rhombohedral Dy6H8S5 [R-3m]
functional: r2SCAN+rVV10
remark: 4f moments left out
magnetic moment: 0.0 μB per atom

full-Heusler Ru2TiSn
functional: r2SCAN+rVV10
ΔEf: -0.7 eV per atom

tetragonal Sc2Hf4C7 [I4/mmm]
functional: DFT (r2SCAN)
ΔEf: -0.9 eV per atom

tetragonal HfZr2GeO8 [I-42m], temperature: 300
functional: Boltzmann equation in PET-MAD, on a structure that the potential relaxed and DFT didn't
direction-averaged lattice thermal conductivity at 300 K from the phonon BTE with a machine-learning interatomic potential: 4.69 W/(m K)
MLIP-BTE lattice thermal conductivity κL in the best-conducting direction at 300 K: 5.02 W/(m K)
lowest principal lattice thermal conductivity (LTC) at 300 K from a phonon BTE calculation with a machine learning potential (MLP): 4.03 W/(m K)
MLIP-based Boltzmann-transport lattice thermal conductivity anisotropy (highest/lowest direction) at 300 K: 1.25
orientation-averaged phonon thermal conductivity at 300 K excluding phonon-isotope scattering (BTE with MLIP force constants): 4.72 W/(m K)
mean ratio of phonon linewidth to phonon frequency at 300 K from the Boltzmann equation with MLIP force constants: 2.17 %

WMoO4 [Cmmm]
functional: r2SCAN+U
frequency shift per unit pressure of the highest Gamma-point phonon: 3.80 cm⁻¹ per GPa
−∂ln ω/∂ln V of the highest-frequency phonon at Γ: 1.13
Raman pressure coefficient ∂ω/∂p (highest-frequency Raman line): 3.80 cm⁻¹ per GPa
smallest zone-centre mode Grüneisen parameter γi (ω > 50 cm⁻¹): -4.25
bulk modulus K under hydrostatic loading: 229 GPa
frequency of the highest optical mode at q = 0 neglecting LO–TO splitting: 772 cm-1

monoclinic CaHg(O2)2 [P2_1/c]
functional: hybrid DFT (HSE06)
calculated lowest direct bandgap: 2.45 eV
mass per unit volume: 6.25 g/cm3
energy above the lowest-energy combination of other phases: 286 meV/atom

tetragonal Cu2BeO2 [I4_1/acd]
functional: DFT (r2SCAN)
volume: 12 A^3/atom

rhombohedral LaNdAl2O6 [R32]
functional: DD-r2SCANH
remark: 4f levels left out
difference between the lowest direct and fundamental band gaps (E_dir − Eg) in DD-r2SCANH: 0.05 eV